LAK on r2SCAN geometries predicts that an O atom (bonded to 3 In and 1 Zn; 2.67 Å from the defect) at interstitial H (charge -1; as a hydroxyl; nearest metals Ga at 2.4 Å, Zn at 2.8 Å, In at 2.9 Å, Ga at 3.0 Å and Ga at 3.2 Å) in amorphous InGaZnO4 of low density (5.24 g/cm³) (remark: such values missed their lab check; a learned potential made the glass; it may ionize in a larger cell; metals trap two of the electrons, and in HSE06 such forms are almost never as stable as charge +1; includes a lasting rearrangement of the glass) has a NQCC C_Q for ¹⁷O of 2.83 MHz.

rev-vdW-DF2 gives the band of the bend of OH bonded to Si (one mode per cell) at the reacting site after the step O-H* + GaMe3 → O-GaMe2* + CH4 on Q³ α-cristobalite SiO2(101) surface (4.9 SiOH nm⁻²) (1.6 nm² surface cell) (remark: not checked against measurements; the product may have lower forms) an IR intensity per cell with the field normal to the surface of 37 km/mol.

HISS gives S on O's site in monoclinic ZrO2 [P21/c] (on the O site with 3 Zr neighbours at a mean 2.09 Å, net spin 1 μB at charge +5 and 0 μB at charge +4, in a metastable form at charge +4) (remark: it has rearranged away from the named sites; one charge is never the lowest (negative U); an unsure charge correction; such values missed their lab check) a structural relaxation energy of the q = +5 state from the atomic positions of the q = +4 state of 1.23 eV, a Huang–Rhys factor in charge state +5, starting from the geometry of charge state +4 of 29, an effective phonon frequency ħΩ for charge state +5 in the +5/+4 configuration coordinate diagram of 37 meV, a structural relaxation energy of the q = +4 state from the atomic positions of the q = +5 state of 1.33 eV, a Huang–Rhys factor in charge state +4, starting from the geometry of charge state +5 of 29 and an effective phonon frequency ħΩ for charge state +4 in the +5/+4 configuration coordinate diagram of 41 meV.

r2SCAN+rVV10 predicts that Cu_6 cluster on the clean α-Al2O3(0001) surface (most stable flat-lying geometry) (remark: the flat form isn't level) has a minimum Cu–Cu distance within the cluster of 2.37 Å, a shortest distance to a surface O atom of 2.12 Å, a net Bader charge of the cluster of -0.06 e, a net Hirshfeld spin moment of the cluster of 0.0 μB and an energy to detach the cluster from the support with its shape held frozen (positive if bound) of 5.97 eV.

optB88-vdW//rev-vdW-DF2 predicts that the reaction Ru(acac)2(CO)2(g) + 2 Al(CH3)3(g) → Ru(s) + 2 Al(acac)(CH3)2(g) + 3/4 Hacac(g) + 1/4 CO2(g) (Hacac: acetylacetone (enol), acac: acetylacetonate) (remark: this method missed its lab check, putting depositions too far uphill) has a ZPE-uncorrected reaction energy (electronic energies only) of -4.42 eV, a free energy change of the reaction at 200 °C, 1 bar of each gas of -3.96 eV, a free energy change of the reaction at 300 °C, 1 bar of each gas of -3.89 eV and a free energy change of the reaction at 400 °C, 1 bar of each gas of -3.81 eV.

HSE06-D3(BJ)//r2SCAN+rVV10 gives SiH3Cl adsorbed on H-terminated Si(100)-(2×1), one H per surface dimer atom (surface cell area 1.18 nm²) (remark: not checked against measurements) a molecular adsorption energy (negative if bound) of -0.39 eV.

PBEsol predicts that a single Ru adatom on Cu(111) with Mn in a quarter of its top layer (remark: the same calculation in r2SCAN+rVV10 missed its lab check on metal adatoms; functionals disagree on its spin; the added element's arrangement is assumed) has an energy change on adsorbing an isolated atom on the surface (negative if bound) of -4.892 eV.

HSE06 on r2SCAN+rVV10 geometries predicts that a free-standing (011) film of 8 cation layers cut from polar orthorhombic (Pca21) HfO2 (polar axis c, with 1 × (O replaced by N on the positive face and H⁺ added on the negative face) per 37 Å² cell) (remark: this method missed its lab check; sensitive to the arrangement of H; the k-mesh can miss a band edge) has an ionisation energy I from bulk Ev at the surface with positive bound charge of 7.17 eV and an IE from the bulk valence band edge (P⁻ face) of 6.82 eV.

ωB97M-V/C-PCM//B3LYP-D4 predicts that the aqueous cleavage of the Sn-O bond of Sn(OH)3-OSn(OH)3 (a cluster model of SnO2) by HF2⁻ with NH4⁺ (3 further explicit waters, etchant at 1 mol/L, its parts already together, a path on which the metal first binds the new group) (remark: this method missed its lab check; the change with temperature is unreliable; the metal has fewer neighbors than in many solids, so may react far more easily than its film; the metal may hold too few waters; ωB97M-V's barriers on metals are below measured ones; forms with a further bridge, which can be much lower, were left out) has a log₁₀(k_TST/s⁻¹) per bond (80 °C, [preassociated etchant] = 1 M) of 4.5.

scalar-relativistic r2SCAN predicts that an isolated pair of neutral Mo and Au atoms (lowest electronic state found, the interaction energy over the bare nuclei's repulsion) (remark: not checked against measurements) has a screening function at an interatomic distance of 1.4 Å of 0.00123, a screening function at an interatomic distance of 1.5 Å of 0.000849, a screening function at an interatomic distance of 1.6 Å of 0.000563, a screening function at an interatomic distance of 1.8 Å of 0.000208, a screening function at an interatomic distance of 2 Å of 2.42e-05 and a screening function at an interatomic distance of 2.2 Å of -6.76e-05.

HSE06 gives hydrogen interstitial close to the amorphous Al2O3/amorphous InGaZn4O7 interface (depth of 3.9 Å in amorphous InGaZn4O7 from interface 2, 1 O neighbor(s) in charge state +1, 1 In and 1 Zn neighbor(s) in charge state -1) (remark: one site in one model; includes a wider rearrangement of the stack; its depth differs with its charge; this method missed its lab check) an effective correlation energy U for defect charge q = 0 of -3.64 eV.

RPBE//rev-vdW-DF2 gives the reaction CH3CH(CH3)O* → CH3C(CH3)O* + H* on Mo(110) (remark: not checked against measurements) a reaction energy with each species adsorbed separately of 0.21 eV.

G0W0 from r2SCAN + r2SCAN relaxation energies gives interstitial P in B4C [Cm] (remark: a lower state may be missing; a charge may not be stable; the host's gap may be too narrow; not converged with the cell's size; not checked against measurements) a (-/3-) charge transition level above the VBM of 3.65 eV.